α-cristobalite SiO₂(101) with single silanols (one OH per surface Si) at 4.9 per nm², reaction O-SiH2(NEt2)* → O-SiH3* + EtN=CHMe (β-hydride elimination; following O-H* + SiH2(NEt2)2 → O-SiH2(NEt2)* + HNEt2; the grafted Si is bonded to one O of the surface), 1.63 nm² cell / HSE06-D3(BJ)//r2SCAN+rVV10 (remark: not checked against measurements; a lower path may exist) / activation barrier: 2.81 eV / reverse barrier (from the adsorbed products): 1.42 eV
H migration toward the Si-terminated (111) face of CoSi₂ from below, the most weakly bound atom of an adsorbed layer of 10.1 H atoms/nm² (5 per cell), with the others left on the surface, from its most stable site 2.58 to 5.16 Å deep to that up to 2.58 Å deep / r2SCAN+rVV10 on rescaled rev-vdW-DF2 geometries (remark: not checked against measurements; the thin clean slab is slightly more stable with its upper planes slid) / overall barrier (without zero-point energy): 0.27 eV
SiI2 adsorbed on Cu(111) / detailed balance with unit sticking on RPBE//rev-vdW-DF2 (remark: the same calculation in rev-vdW-DF2 missed its lab check on binding energies; some starts fell apart, so it may be short-lived) / log10 of the desorption rate constant in s⁻¹ (200 °C): 3.9 / log10 of the desorption rate constant in s⁻¹ (300 °C): 6.2 / log10 of the desorption rate constant in s⁻¹ (400 °C): 7.7
gaseous RuEt(CO)2, name: dicarbonyl(ethyl)ruthenium / binary-encounter-Bethe (BEB) theory on Hartree-Fock orbitals with an ωB97M-V threshold (remark: not checked against measurements; Hartree-Fock's electronic state may differ from DFT's) / total electron-impact ionization cross section at 70 eV: 15.7 Å² / total electron-impact ionization cross section at 100 eV: 15.7 Å² / total electron-impact ionization cross section at 200 eV: 13.0 Å² / total electron-impact ionization cross section at 500 eV: 7.94 Å² / total electron-impact ionization cross section at 1000 eV: 4.89 Å²
clean (111) surface of iridium, Cl atom (bonded to Hf) of intact adsorbed HfCl4, coverage 0.98 per nm² / r2SCAN on r2SCAN+rVV10 geometries / Bader charge of Cl (ground state): -0.61 e
amorphous oxide with a metal composition of In:Ga:Zn = 1:3:6, O atom (bonded to 2 Ga and 2 Zn; 2.99 Å from the defect) at an O vacancy (charge 0; the missing O was bonded to 1 In, 2 Ga and 1 Zn; nearest metals Ga at 1.7 Å, Ga at 1.7 Å, Zn at 1.8 Å, In at 2.7 Å and Ga at 3.2 Å) / HSE06 on r2SCAN geometries (remark: such values missed their lab check; a learned potential made the glass; the sign means little, as η is near 1) / quadrupole coupling C_Q of ¹⁷O: 2.90 MHz
Cl⁻ + Ga(GeH₃)Cl dissociation channel of isolated Ga(GeH₃)Cl₂⁻ / ωB97M-V//ωB97X-D3(BJ) (remark: not checked against measurements) / dissociation energy at 0 K: 2.17 eV
amorphous Si₃N₄ with 4.3×10¹⁴ cm⁻² NH₂ and 4.3×10¹⁴ cm⁻² NH, reaction [C6H4N3]* + HfCl4 → Cl* + [C6H4N3]HfCl3 at a full inhibitor layer of benzotriazole (bound by benzotriazole + NH2* → C6H4N3* + NH3; 3.4 per nm²), 1.16 nm² cell, gas at 10 Pa / transition-state theory on ωB97M-V//r2SCAN+rVV10 (remark: not checked against measurements; its edge-sharing tetrahedra may be unusually reactive; one patch of a glass that a learned potential made; the slab has a lower form; with estimated vibrations) / log10 of the net rate per site in s⁻¹, ignoring competing reactions (150 °C): -14.2 / log10 of the net rate per site in s⁻¹, ignoring competing reactions (250 °C): -11.9 / log10 of the net rate per site in s⁻¹, ignoring competing reactions (350 °C): -10.3
isolated Li⁰–Si⁰ atom pair, lowest electronic state found, classical scattering by the repulsive part of the potential, by centre-of-mass energy / scalar-relativistic LDA (remark: not checked against measurements) / momentum-transfer cross section (at 100 eV): 1.34 Å² / momentum-transfer cross section (at 300 eV): 0.644 Å² / momentum-transfer cross section (at 1000 eV): 0.218 Å² / momentum-transfer cross section (at 3000 eV): 0.0657 Å²
hexagonal La₂O₃, vanadium atom occupying a La lattice site / DD-RSH-CAM / distance from the V atom to its nearest neighbour, O (charge +2): 1.68 Å / displacement of the V atom from the lattice site (charge +2): 0.81 Å / distance from the V atom to its nearest neighbour, O (charge +1): 1.73 Å / displacement of the V atom from the lattice site (charge +1): 0.76 Å / distance from the V atom to its nearest neighbour, O (charge 0): 1.89 Å / displacement of the V atom from the lattice site (charge 0): 0.71 Å
low-density a-InGaZnO₄ model with ρ = 5.53 g·cm⁻³, In atom (bonded to 5 O; 3.89 Å from the defect) at an O vacancy holding two H (charge +2; as one H on metal and a hydroxyl; the missing O was bonded to 1 In, 1 Ga and 1 Zn; nearest metals Zn at 1.9 Å, In at 2.1 Å, Ga at 2.7 Å, Zn at 3.4 Å and Zn at 3.4 Å) / r²SCAN (remark: such values missed their lab check, which had only other elements; a learned potential made the glass; the sign means little, as η is near 1) / quadrupole coupling C_Q of ¹¹⁵In: 244 MHz / field-gradient asymmetry η: 0.98
a free-standing (011) film of 8 cation layers cut from polar orthorhombic (Pca21) ZrO2, polar axis c, with 1 × (3 O replaced by 2 N) on each face per 38 Å² cell / r2SCAN+rVV10 (remark: not checked against measurements; it may have no barrier to the lower form; only metastable) / mean bond length of N bound to 3 cations (at the polarization's positive face): 2.15 Å / mean Bader charge of N bound to 3 cations (at the polarization's positive face): -1.75 e / mean bond length of O bound to 3 cations (at the polarization's positive face): 2.12 Å / mean Bader charge of O bound to 3 cations (at the polarization's positive face): -1.32 e
(La, Nb) co-doped monoclinic ZrO₂ (P21/c) with 6.25% La and 6.25% Nb on the cation sites, stress-free, one quasi-random Zr28La2Nb2O64 cell / r2SCAN+rVV10 (remark: not checked against measurements) / Hill bulk modulus: 142 GPa / Hill shear modulus: 84 GPa
SrTiO₃ with the perovskite structure, (110) film at +1% biaxial strain, space group Cc, pseudocubic axes a ≤ b / PBEsol on r2SCAN+rVV10 geometries (remark: not checked against measurements; its symmetry isn't settled) / mean Born effective charge of Sr along a: 2.54 e / mean Born effective charge of Sr along b: 2.54 e / mean Born effective charge of Sr along c: 2.56 e / mean Born effective charge of Ti along a: 7.11 e / mean Born effective charge of Ti along b: 7.11 e / mean Born effective charge of Ti along c: 6.57 e
gadolinium-doped zinc blende Al₀.₈₃Sc₀.₁₇N, 4.17 at.% on the cation sublattice, stress-free, one quasi-random Al38Sc8Gd2N48 cell / HSE06 on r2SCAN+rVV10 geometries (remark: this method missed its lab check; 4f levels left out) / calculated band gap (counting any defect levels): 3.93 eV
wurtzite InN [P63mc], Ge on In's site, charge +1 / GGA-PBEsol (remark: the host's gap nearly or wholly closes in this functional) / on-site force constant of Ge (softest direction): 20.7 eV/Å² / on-site force constant of Ge (intermediate direction): 21.0 eV/Å² / on-site force constant of Ge (stiffest direction): 21.0 eV/Å²
amorphous Ga-Zn-O with Ga:Zn = 5:1, Ga atom (bonded to 4 O; 3.97 Å from the defect) at an O vacancy holding two H (charge +2; as one H on metal and a hydroxyl; the missing O was bonded to 3 Ga; nearest metals Ga at 1.8 Å, Ga at 1.9 Å, Ga at 2.2 Å, Ga at 3.4 Å and Ga at 3.7 Å) / HSE06 on r2SCAN geometries (remark: such values missed their lab check; a learned potential made the glass) / quadrupole coupling C_Q of ⁷¹Ga: -16.1 MHz
CuAu-ordered Ga₀.₅Al₀.₅As [P-4m2], C atom occupying an Al lattice site, an ordered alloy, in the growth that favours it most, with chemical potentials relative to the elements of 0 eV for C and -1.25 eV for Al / r2SCAN with HSE06 band edges (remark: not checked against measurements) / formation energy with Fermi level at valence band top (charge +1): 3.08 eV / formation energy with Fermi level at valence band top (charge 0): 4.32 eV / formation energy with Fermi level at valence band top (charge -1): 5.81 eV / formation energy with Fermi level at valence band top (charge -2): 7.98 eV / formation energy with Fermi level at valence band top (charge -3): 10.13 eV / formation energy with Fermi level in mid gap: 4.01 eV
thermal ALD of CoSi on Co/Si-terminated CoSi(100) from Co(acac)2, then SiH4, then H2, doses: 10 Pa for 2 s then 100 Pa for 10 s then 100 Pa for 10 s, with 5 s purges, acac: acetylacetonate / a mean-field microkinetic model on rev-vdW-DF2 (worse than guessing on published processes) (remark: this model missed its lab check; growth from the precursor alone may be false; the model has no sink for the precursor's carbon, so any that stays limits growth; by-products leave only because the model's crowding weakens their binding; self-limited growth, off the film's composition, with solid SiC favoured) / net Co growth per cycle (300 °C): 0.43 atoms/nm² / net Si growth per cycle (300 °C): 0.86 atoms/nm²
Sb in place of one Zr atom 4.3 Å below the Si-terminated ZrSi2(021) surface, axes c < a < b / rev-vdW-DF2 / height of Sb above the clean surface's top atoms: -4.22 Å / displacement of Sb from the lattice site: 0.48 Å / distance from Sb to the nearest Si: 2.65 Å / Bader charge of Sb: 0.22 e / largest displacement of a host atom: 0.33 Å
H_i in a stack of amorphous SiO₂ between Mo(110) electrodes at 1.8 excess O per square nanometre, 1.0 Å from the electrode's outer plane at interface 1, 8.9×10¹³ per cm² / GGA-PBEsol (remark: one site in one model; not checked against measurements) / formation energy at the electrode's Fermi level (against H2 molecules): -0.82 eV
hexagonal GaN, B atom occupying a Ga lattice site complexed with a B atom occupying a Ga lattice site, in its lowest form at each charge / HSE (remark: the pair may not be bound; not checked against measurements) / lowest principal value of the elastic dipole (positive if it expands the crystal) (charge 0): -33.7 eV / middle principal value of the elastic dipole (positive if it expands the crystal) (charge 0): -32.9 eV / highest principal value of the elastic dipole (positive if it expands the crystal) (charge 0): -31.7 eV
diamond cubic Si [Fd-3m], H interstitial, charge 0, spin 1/2, about D3d symmetry, nucleus: Si with 4 Si at 2.35 to 2.36 Å, 5.69 Å from the atom with the most spin, mean of 6 alike / PBEsol on HSE06 geometries (remark: this charge is never the stable one; probably depends on the cell's size) / net spin on the atom (in its Voronoi cell): 0.011 electrons
Hf(OtBu)4 adsorbed on bare Cu2O(111), coverage 0.81 per nm², intact / RPBE-D3//r2SCAN+rVV10 (remark: not checked against measurements) / adsorption energy (negative if bound): -3.40 eV